r2SCAN+D3(BJ) predicts that a SrRhF6(11-20) slab in R-3m (7.2 Å thin film) has a largest atomic spin magnetic moment of 0.629 μ_B.

SOGGA predicts that the point defect Te(Br) in K3F2Br in Immm (sublattice concentration 1/5) (remark: doubtful: differences from other cells or methods may come from unequal k-meshes, smearings or other settings) has a largest atomic spin magnetic moment of 0.412 μ_B.

LDA+U+SOC gives a B1 NdP(001) slab (5.8 Å thin film) a largest atomic spin magnetic moment of 2.791 μ_B and a highest atom-resolved orbital moment m_L in absolute value of 3.931 μ_B.

HSE06 gives S substituting for F (site 2 of 3) in FrY2F7 in Cmmm (1 in 21) (remark: doubtful) a largest atomic spin magnetic moment of 0.751 μ_B.